According to r²SCAN, Li4Bi2O5 in P2/c has a density of 6.23 g/cm³ and a cohesive energy of 3.96 eV/atom. At the r2SCAN+rVV10 level, NaI in F-43m shows a density of 2.87 g/cm³, an energy above competing phases of 116 meV/atom and a cohesive energy of 2.65 eV/atom. In the lab, NaI (Fm-3m) shows a cohesive energy of 120 kcal/mol. In the lab, NaI (cubic, Fm-3m) shows a density of 3.667 g/cm³ (298 K). According to r²SCAN, ScRu2Si2 in I4/mmm has a density of 6.43 g/cm³, an energy above competing phases of 12 meV/atom, a cohesive energy of 6.03 eV/atom and a states at Fermi level of 0.49 per eV per atom. At the r2SCAN+rVV10 level, Cs2HgSe2 in Pbam shows a density of 5.19 g/cm³, an energy above competing phases of -37 meV/atom and a cohesive energy of 2.59 eV/atom.